DFT results

Within PBEsol, a neutral Cu-on-Al antisite in RhPdCuAl (space group F-43m) (32-atom cell) is found to have a near-Fermi-level density of states (DOS, window half-width ≈ 0.4 eV) of 0.552 states/eV per atom.